{"formula": "interstitial C near the interface of SiO2 on the polar faces of 4H-SiC (model 3)", "case": "5.0 Å into the amorphous SiO2 from interface 2, the C face, (000-1), of 4H-SiC against SiO2, bonded to 1 O + 1 Si at charge +2, bonded to 1 O + 2 Si at charge -2", "xc": "TASK", "remark": "one site in one model; includes a wider rearrangement of the stack; not converged with the cell's size; the same calculation in HSE06 missed its lab check", "U_eff = E(q+1) + E(q−1) − 2E(q) at q = +1 [eV]": -0.10}